## α-cristobalite SiO2(101) with 4.9 single silanols per nm², surface O atom (bonded to H and Si, and to Al of the adsorbate; 0.1 Å below the adsorbate-free surface's top heavy atom) beside the adsorbed product of the step O-AlEt2* + H2O → O-AlEt(OH)* + C2H6 (earlier: AlEt3 monomer binds at O-H and loses Et as C2H6), coverage 0.61 per nm²
r²SCAN on r²SCAN+rVV10 geometries results
remark: the product may have lower forms
Bader effective charge of oxygen in the ground state: -1.52 e
final-state Bader charge of O, including the core-hole charge: -0.93 e

## hydroxylated monoclinic HfO2 (-111) facet with 2.3 terminal OH and 2.3 μ-OH groups per nm², O atom (bonded to C) of intact adsorbed W(CO)6, adsorbed at a surface density of 0.76 × 10¹⁴ per cm²
r²SCAN on r²SCAN+rVV10 geometries results
remark: a bond of the surface opens
Bader effective charge of oxygen in the ground state: -1.14 e
final-state Bader charge of O, including the core-hole charge: -0.69 e
change in adsorbate Bader electron population from the ground state to the core-hole state (overestimates electron transfer): 0.16